Computed values

PBEsol predicts that rhombohedral In4Ga2AlP7 [R3m, no. 160] (+0.5% uniaxial strain along [1-100]) has a volume per atom of 23 Å^3/atom.